Task: estimate the r2SCAN shifted to the HSE06 gap result for Rb1 Si1 in P-43n, cubic.
Answer: refractive index at long wavelengths 2.55, electronic permittivity 6.49, refractive index at 589 nm 3.11, onset of direct absorption at 1 per μm 1.93 eV, calculated onset above band gap 0.01 eV and onset of direct absorption at 10 per μm 2.45 eV